Simulation summary

compound	symmetry	system	theory	calculated energy band gap [eV]	lab value
silicon(IV) oxide (SiO2)	No. 227	(110) in-plane biaxial strain of -1%	HSE06 hybrid DFT	7.1	unstrained SiO2 (phase not stated): band gap = 9.0 eV (indirect)